First-principles data

r2SCAN meta-GGA predicts that Zn substituting for Ga (next to 4 As) in In2Ga2As3Sb (space group Pmm2) (1 in 8) has a lattice constant a of 4.217 Å, a lattice constant b of 8.406 Å, a lattice constant c of 6.075 Å, a mean distance from the doped site to its 4 nearest neighbours of 2.492 Å and a change in volume per atom of -0.406 %.
r2SCAN meta-GGA predicts that YScInN3 (space group C2, No. 5) has a computed widest gap near the Fermi level of 1.914 eV and a computed gap between filled and empty levels of 1.914 eV.
PET-OMat-S (machine-learned potential) predicts that the (10-10) surface plane of Zr2RuGa3 (space group P63/mmc, No. 194) (9.0 Å thin film) has a surface energy of 1.36 J/m².
r2SCAN+D3(BJ) predicts that S-site Se (SeS) in TeS2 (space group C2, No. 5) (substitution level 1/16) has a substitution energy of 0.06 eV.
HSE06 hybrid DFT predicts that LaNiGa3 (space group I-4m2) has a density of states within about 0.2 eV of the Fermi level of 0.349 states/eV per atom.
PBEsol+SOC predicts that a neutral missing Te atom (VTe) (8-fold site) in CeTe2 (space group P4/nmm, No. 129) (24-atom supercell) has a largest spin moment on one atom of 0.651 μB and a largest orbital moment on one atom, in size of 0.981 μB.
PET-MAD-S 1.6 (machine-learned potential) predicts that Ba4CaF10 (space group I4/m) has a volume of 18.4 Å³ per atom.
HSE06 hybrid DFT gives C-site N (NC) in Ti4AuZnC2 (space group P-6m2, No. 187) (substitution level 1/8) a density of states within about 0.4 eV of the Fermi level of 0.451 states/eV per atom.